Simulation summary

At the GGA-PBE level, AgInAsCl (space group I212121) (+1% biaxial strain in the (001) plane) shows a strain-induced change in total energy of 0.701 meV/atom and an average in-plane stress (tensile positive) of 0.430 GPa.